Computed values

Crystal  Symmetry  Method  Least vertical distance from the electrons' band to the next, near its edge, in HSE06, up to 5 eV [eV]
Ca₂SiO₄  #227  HSE  2.78
Ba₂In₂O₅  #46  HSE  2.47